First-principles data

r2SCAN run on Ir2Ga13 [P-1] finished: ΔHf = -0.14 eV/atom